DFT results

Calculations on perovskite BaZrO3 (stress-free, space group I4/mcm, pseudocubic axes a ≤ b ≤ c, single domain at 0 K and fixed strain) with DFT (PBEsol) (remark: its symmetry isn't settled) yield a static permittivity along a of 58.0, a static permittivity along b of 57.7 and a static permittivity along c of 53.6. Calculations on La on the Al site in yttrium aluminum garnet (YAG) (on the 16a site with 6 O neighbours at a mean 1.92 Å) with DFT (r2SCAN) (remark: this charge state isn't settled; may be far off, from a poor partition) yield a Bader charge of the La atom (defect charge -1) of 2.02 e. With ωB97M-V/C-PCM//B3LYP-D4, we obtain for Si–Si bond cleavage by aqueous OH⁻ at the (100)-like Si(OH)F-Si edge site of the H-terminated Si10 cage cluster (3 further explicit waters, etchant at 1 mol/L, associative path) (remark: this method missed its lab check) a Gibbs energy barrier at 25 °C (largest rise from the reactants or any minimum reached first) of 53.0 kJ/mol and a log10 of the Eyring rate per bond in s⁻¹ (25 °C, 1 mol/L of etchant) of 3.5. With PBEsol + SOC + Landauer transport, we obtain for the Σ97 (978)[11-2] symmetric tilt grain boundary in bcc W (remark: the same calculation in r2SCAN missed its lab check) a specific resistance of 1.51 fΩ m², a mean electron reflection probability of 54.3 % and a Landauer conductance per area of 0.3610 ×10¹⁵ S/m². Calculations on an O vacancy in amorphous Ga-Zn oxide (Ga:Zn = 5:1) with hybrid DFT (HSE06) (remark: a learned potential made the glass; not checked against measurements) yield a standard deviation over samples of the long-range migration barrier from the deepest site (charge +2) of 0.25 eV. With r2SCAN+rVV10, we obtain for wurtzite-type GaN with zinc substituted on 16.7% and hafnium on 16.7% of the cation sites ((0001) film at +2% biaxial strain, one quasi-random Ga32Zn8Hf8N48 cell) a mean Born effective charge of N (perpendicular to c) of -2.75 e and a mean Born effective charge of N (along c) of -2.95 e. With CCSD(T)//ωB97X-D3(BJ), we obtain for the gas-phase dissociative electron attachment e⁻ + pyrrolidine → C4H8N (SMILES [CH]1CCCN1) + H⁻ (remark: not checked against measurements) a thermochemical threshold energy at 0 K of 3.12 eV. With r2SCAN+rVV10, we obtain for the reaction Si-O + HBr → Si-Br + H-O of one molecule with one Si-O bond in amorphous SiO2 network (at one 1.62 Å bond picked for a low product, with the attacked Si bonded to 4 O, and the leaving O to 2 Si at an angle of 143° to the bond) (remark: this method missed its lab check on reaction energies; a learned potential made the glass) a reaction energy (from the free gas and the empty glass, negative if favourable) of -0.32 eV. Calculations on the reaction ScCp2Cl* → ScCp2* + Cl* on Al/Sc-terminated Al3Sc(111) with rev-vdW-DF2 (remark: this method missed its lab check) yield an activation barrier from the adsorbed reactant of 0.23 eV and an energy of the transition state relative to the gas-phase reactant of -1.17 eV. Calculations on Er on the Si site in 3C-silicon carbide [F-43m, cubic] with r2SCAN with HSE06 band edges (remark: this method missed its lab check) yield a highest stable charge of 1 e and a lowest stable charge of -1 e. Calculations on SiGe (F-43m) with In on 3.7% of the Ge sites (8.7×10²⁰ cm⁻³) (ordered alloy, periodic array of neutral dopants, at the undoped r2SCAN lattice, no spin-orbit coupling) with HSE06 on r2SCAN geometries (remark: not checked against measurements) yield a Fermi level below the valence band edge (undoped host with as many holes in jellium) of 0.334 eV. Calculations on the isolated neutral H–H diatomic system (lowest electronic state found, classical scattering by the repulsive part of the potential, by centre-of-mass energy) with scalar-relativistic PBE0 (remark: not checked against measurements) yield a momentum-transfer cross section (at 100 eV) of 0.0539 Å². Calculations on W at the (11-24)[1-100] symmetric tilt grain boundary in hcp Ru (substituting for Ru, 3.1 solute atoms per nm²) with PBEsol + Landauer transport (remark: the same calculation in r2SCAN missed its lab check on pure metals' clean boundaries; may not be converged) yield a specific resistance added to the clean boundary's of 0.004 fΩ m², a specific resistance of 0.745 fΩ m², a mean electron reflection probability of 56.6 % and a Landauer conductance per area of 0.7598 ×10¹⁵ S/m². Calculations on the reaction Ni(CH3C(CH2)CH3)Cl* → NiCl* + CH3C(CH2)CH3* on Al/Ni-terminated NiAl(110) with rev-vdW-DF2 (remark: this method missed its lab check; only an estimate, as no saddle converged) yield an activation barrier from the adsorbed reactant of 1.36 eV. With r2SCAN + dilute-defect thermodynamics, we obtain for Rh vacancy in RhSi [P213] (remark: not checked against measurements) an effective formation energy at low temperature (stoichiometric crystal) of 1.12 eV. Calculations on gallium on an osmium site at an I2-type (0001) stacking fault in osmium (Os) [P63/mmc, hexagonal] with DFT (r2SCAN) (remark: not checked against measurements; the reference site may not be converged) yield a segregation energy (on the site nearest the fault plane, negative if bound) of -0.621 eV. Calculations on Cu on Nb's site in NbB2 [P6/mmm] with DFT (r2SCAN) yield a Bader charge of Cu of 0.47 e, a magnetic moment of Cu of 0.0 μB, a relaxation volume of -1.0 Å³, a shortest Cu-B distance of 2.18 Å and a shortest Cu-Nb distance of 2.68 Å. With HSE06-D3(BJ)//r2SCAN+rVV10, we obtain for the reaction PH2* → PH* + H* (decomposition of an adsorbed fragment; the group's H moves to a surface Si atom that is two bonds from its site, and its P atom bonds to a surface Si atom that is two bonds from its site) at the two atoms of one dimer (Si-PH2 and Si-H) on otherwise clean Si(001)-2×1, strained by +3.0% in its plane (2.51 nm² cell) (remark: not checked against measurements; a bare dimer is flat rather than buckled in some state; a structure isn't fully relaxed; its electronic state is in doubt; on this stretched face a flat dimer may be lower) a reaction energy of -0.25 eV. Calculations on the reaction Cu(hfac)(vtms)* → Cu(hfac)* + vtms* on Al-terminated θ-CuAl2(001) (hfac: hexafluoroacetylacetonate, vtms: vinyltrimethylsilane, SiC5H12) with r2SCAN+rVV10//rev-vdW-DF2 (remark: this method puts whole depositions too far uphill) yield a reaction energy (each species adsorbed separately) of -1.22 eV. With r2SCAN-D4//ωB97X-D3(BJ), we obtain for the reaction SiCl2(OH)(g) + e⁻ → SiCl2(g) + OH⁺(g) + 2e⁻ (remark: not checked against measurements) a thermochemical threshold energy at 0 K of 16.74 eV. With HSE06 + transition-state theory with r2SCAN prefactors, we obtain for an O vacancy in amorphous InGaZnO4 (168-atom sample no. 8) (remark: a learned potential made the glass; not checked against measurements; corrected for the glass's own relaxation; a lower path may be missing) a log10 of the defect's diffusivity in cm²/s (charge +2, at 100 °C) of -20.2, a log10 of the defect's diffusivity in cm²/s (charge +2, at 200 °C) of -16.2, a log10 of the defect's diffusivity in cm²/s (charge +2, at 300 °C) of -13.6 and a log10 of the defect's diffusivity in cm²/s (charge +2, at 400 °C) of -11.8. Calculations on the gas-phase dissociative ionization e⁻ + PhNHMe → Ph + NHMe⁺ (rearranged) + 2 e⁻ (parent molecule: N-methylaniline) with ωB97M-V//ωB97X-D3(BJ) yield a thermochemical threshold energy at 0 K of 10.24 eV. Calculations on a surface O atom (bonded to H and Hf, and to Ga of the adsorbate; donating an H bond to O; 1.3 Å below the adsorbate-free surface's top heavy atom) beside intact adsorbed GaEt3 on amorphous HfO2 with 6.7 OH per nm² (coverage 0.84 per nm²) with r2SCAN+rVV10 (remark: one small patch, and a learned potential made the glass) yield a bond length O-H of 0.98 Å, a bond length O-Hf of 2.06 Å, a bond length O-Ga (to the adsorbate) of 2.07 Å and a hydrogen-bond length from H to its acceptor (donated to O) of 1.89 Å. With r2SCAN on HSE06 geometries, we obtain for N on O's site in wurtzite ZnO [P63mc] (charge +2, spin 1/2, about Cs symmetry, nucleus: Zn with 4 O at 1.92 to 2.00 Å, 2.68 Å from the atom with the most spin) (remark: this charge is never the stable one; the isotropic part lacks core polarization) an isotropic ⁶⁷Zn hyperfine coupling a of -6.35 MHz and an axial ⁶⁷Zn hyperfine coupling b (A∥ = a + 2b) of -0.58 MHz. With rev-vdW-DF2, we obtain for adsorbed NO on the Al/Co-terminated (110) surface of CoAl (0.91 nm² cell) a work function (8.8 per nm²) of 5.01 eV, a mean Bader charge per adsorbate (8.8 per nm²) of -0.51 e, a work function (9.9 per nm²) of 5.42 eV, a mean Bader charge per adsorbate (9.9 per nm²) of -0.67 e, a work function (13.2 per nm²) of 6.00 eV and a mean Bader charge per adsorbate (13.2 per nm²) of -0.58 e. Calculations on the cleavage of the Si-O bond in the HSQ model cluster SiH2(OSiH3)-OSiH3 by aqueous F⁻ (3 further explicit waters, etchant at 1 mol/L, associative path) with PBE0-D3(BJ)/SMD//B3LYP-D4 (remark: this method missed its lab check; the change with temperature is unreliable; rough, as its top isn't a saddle) yield a log10 of the Eyring rate per bond in s⁻¹ (80 °C, 1 mol/L of etchant) of -6.7. Calculations on an ordered monolayer of the thiol C6H6S (R-SH → RS* + ½ H2, R = phenyl) on bare Ag(111) with BEEF-vdW on rev-vdW-DF2 geometries (remark: not checked against measurements; without the metal adatoms that real thiolates bind; a small difference, which magnifies errors) yield a reaction energy per added molecule (on going from 3.47 to 3.97 per nm², negative if favourable) of -0.4 eV and a reaction energy per added molecule (on going from 3.97 to 4.63 per nm², negative if favourable) of -0.6 eV. Calculations on a shorted BaTiO3-based FeCAP (P4mm phase, (001) orientation) with Rh(001) electrodes (17 cation planes thick, ending in BaO, fcc Rh strained to fit the film, abrupt single-domain model) with r2SCAN+rVV10 (remark: not checked against measurements) yield an out-of-plane zero-field polarization of the structure in the film's middle of 37.4 μC/cm², an electric displacement field in the film's middle of 38.0 μC/cm², an out-of-plane strain in the film's middle (relative to the bulk at the same in-plane lattice) of 0.4 % and a mean out-of-plane polar cation-anion offset in the bulk of 0.14 Å. With ωB97M-V//r2SCAN+rVV10, we obtain for SiH2(NHtBu)2 adsorbed on amorphous Al2O3 with 7.2 F per nm² (coverage 0.45 per nm², intact) (remark: not checked against measurements; one small patch, and a learned potential made the glass; the surface is metastable, as it has a lower form; a bond of the surface opens) an adsorption energy (negative if bound) of -2.08 eV. With scalar-relativistic r2SCAN, we obtain for an isolated neutral Sr–Cd atom pair (lowest electronic state found, classical scattering by the repulsive part of the potential, by centre-of-mass energy) (remark: not checked against measurements) a momentum-transfer cross section (at 100 eV) of 5.05 Å², a momentum-transfer cross section (at 300 eV) of 3.15 Å², a momentum-transfer cross section (at 1000 eV) of 1.79 Å² and a momentum-transfer cross section (at 3000 eV) of 0.940 Å². With TASK on r2SCAN+rVV10 geometries, we obtain for 2H-WS2:V (P63/mmc, 12.5% W-site substitution, [V] = 2.3×10²¹ cm⁻³) (bulk layered crystal, periodic array of neutral dopants, at the undoped r2SCAN+rVV10 lattice, no spin-orbit coupling) (remark: not checked against measurements) a mean energy of the majority-spin V d level in the conduction band (above the valence band edge) of 1.81 eV, a bottom of the majority-spin V d level in the conduction band (above the valence band edge) of 1.07 eV, a top of the majority-spin V d level in the conduction band (above the valence band edge) of 2.81 eV, a filling of the majority-spin V d level in the conduction band of 0.0 % and a share on V of the majority-spin V d level in the conduction band of 48 %. Calculations on the gas-phase dissociative ionization e⁻ + GeH2(CO) → GeH2 + CO⁺ + 2 e⁻ with ωB97M-V//ωB97X-D3(BJ) (remark: not checked against measurements) yield a thermochemical threshold energy at 0 K of 14.83 eV.